Calculated properties

[DFT-r2SCAN] Y2Rh3PdIn2 intermetallic (space group P3m1, no. 156): d_NN(Rh–In) = 2.70 Å, d_NN(Pd–In) = 2.74 Å, d_NN(Y–Rh) = 2.92 Å
[r2SCAN+U+rVV10] RbTlFeCl5 (space group C2/c): d_NN(Fe–Cl) = 2.19 Å, d_NN(Tl–Cl) = 2.79 Å, d_NN(Rb–Cl) = 3.16 Å
[DFT-r2SCAN] V3Ru4Ga intermetallic (space group Pmmm, no. 47): d_NN(V–Ru) = 2.56 Å, d_NN(Ru–Ga) = 2.59 Å
[DFT-r2SCAN] Ca4CuGa intermetallic (space group I422, no. 97): d_NN(Ca–Cu) = 3.17 Å, d_NN(Ca–Ga) = 3.17 Å
[DFT-r2SCAN] SrMg3Cu intermetallic (space group P21/m, no. 11): d_NN(Mg–Cu) = 2.73 Å, d_NN(Sr–Cu) = 3.10 Å
[DFT-r2SCAN] La2RuCu3 intermetallic (space group Cm, no. 8): NN Cu–Cu separation = 2.46 Å, d_NN(Ru–Cu) = 2.52 Å, d_NN(La–Ru) = 2.85 Å, d_NN(La–Cu) = 2.98 Å
[DFT-r2SCAN] K2OsO2Cl4 (space group I4/mmm, no. 139): d_NN(Os–O) = 1.73 Å, d_NN(Os–Cl) = 2.40 Å, d_NN(K–Cl) = 3.29 Å
[r2SCAN+rVV10] C20H16N2O2 (space group P-1): d_NN(C–H) = 1.07 Å, NN C–C separation = 1.20 Å, d_NN(C–N) = 1.29 Å, d_NN(C–O) = 1.36 Å
[DFT-r2SCAN] rubidium ytterbium zirconium fluoride (RbYbZrF7) (space group Cmcm, no. 63): d_NN(Zr–F) = 2.04 Å, d_NN(Yb–F) = 2.26 Å, d_NN(Rb–F) = 2.96 Å
[r2SCAN+rVV10] C3H6KNO5 (space group P21/c, no. 14): d_NN(O–H) = 0.98 Å, d_NN(N–H) = 1.02 Å, d_NN(C–H) = 1.09 Å, d_NN(C–O) = 1.24 Å, d_NN(K–O) = 2.69 Å
[DFT-r2SCAN] Ni5Ga intermetallic (space group C2/m, no. 12): NN Ni–Ni separation = 2.45 Å, d_NN(Ni–Ga) = 2.48 Å
[DFT-r2SCAN] La3Mg2Ag3In intermetallic (space group Amm2, no. 38): d_NN(Mg–Ag) = 2.86 Å, d_NN(Ag–In) = 2.97 Å, d_NN(La–Ag) = 3.22 Å
[DFT-r2SCAN] holmium palladium germanide (Ho2PdGe6) (space group Amm2, no. 38): d_NN(Pd–Ge) = 2.41 Å, NN Ge–Ge separation = 2.47 Å, d_NN(Ho–Ge) = 2.98 Å
[DFT-r2SCAN] calcium silver oxide (Ca4AgO5) (space group I4/m, no. 87): d_NN(Ag–O) = 2.35 Å, d_NN(Ca–O) = 2.35 Å
[DFT-r2SCAN] Mg2ZrPd intermetallic (space group F-43m, no. 216): d_NN(Mg–Pd) = 2.89 Å, d_NN(Mg–Zr) = 2.89 Å
[DFT-r2SCAN] lithium scandium tin germanide (Li3Sc3SnGe2) (space group P-62m, no. 189): d_NN(Li–Ge) = 2.61 Å, d_NN(Li–Sn) = 2.65 Å, d_NN(Sc–Ge) = 2.87 Å
[r2SCAN+rVV10] Cs5PtBi2 intermetallic (space group R-3m, no. 166): d_NN(Pt–Bi) = 2.66 Å, d_NN(Cs–Pt) = 3.76 Å, d_NN(Cs–Bi) = 3.78 Å, NN Cs–Cs separation = 3.94 Å
[DFT-r2SCAN] KB4O6F (space group Cc, no. 9): d_NN(B–O) = 1.34 Å, d_NN(B–F) = 1.43 Å, d_NN(K–O) = 2.59 Å
[DFT-r2SCAN] erbium copper tungsten oxide (ErCuW2O8) (space group P-1, no. 2): d_NN(W–O) = 1.78 Å, d_NN(Cu–O) = 1.83 Å, d_NN(Er–O) = 2.24 Å
[DFT-r2SCAN] niobium manganese arsenide (NbMnAs2) (space group Pnma, no. 62): d_NN(Mn–As) = 2.48 Å, d_NN(Nb–As) = 2.64 Å
[r2SCAN+rVV10] C4H4ON2S (space group P-1, no. 2): d_NN(H–N) = 1.03 Å, d_NN(C–H) = 1.08 Å, d_NN(C–O) = 1.24 Å, d_NN(C–N) = 1.35 Å, d_NN(C–S) = 1.68 Å
[DFT-r2SCAN] potassium copper zinc fluoride (K3Cu2ZnF9) (space group P-3m1, no. 164): d_NN(Cu–F) = 2.00 Å, d_NN(Zn–F) = 2.02 Å, d_NN(K–F) = 2.84 Å
[DFT-r2SCAN] sodium cadmium titanium fluoride (Na2CdTiF8) (space group Cmmm, no. 65): d_NN(Ti–F) = 1.86 Å, d_NN(Cd–F) = 2.05 Å, d_NN(Na–F) = 2.22 Å
[r2SCAN+U+rVV10] C2H12Fe2N2O10P2 (space group P21/c, no. 14): d_NN(H–O) = 0.97 Å, d_NN(N–H) = 1.03 Å, d_NN(H–C) = 1.09 Å, d_NN(P–O) = 1.51 Å, d_NN(Fe–O) = 1.99 Å